Calculated properties

crystal & system & method & remark & maximum depth d$_{max}$ of Xe below the topmost host atom (negative above it) [Å] & projectile–Cl d$_{min}$ over the whole run [Å] & projectile–Si d$_{min}$ over the whole run [Å] & maximum E$_{recoil}$ over all Si atoms of the slab [eV] & maximum E$_{recoil}$ over all Cl atoms of the slab [eV] \\
\hline
initially clean Si(100)-p(2×2) buckled-dimer surface with Cl at a coverage of 10.2 × 10¹⁴ cm⁻² & one impact of a neutral 25 eV Xe atom, incident along the normal, on a line that passes 1.55 Å from Cl 0.7 Å below the top and 1.81 Å from Cl 1.9 Å below the top, slab at 0 K & r2SCAN molecular dynamics & one trajectory, not a mean & 3.34 & 2.29 & 2.52 & 1.41 & 4.50 \\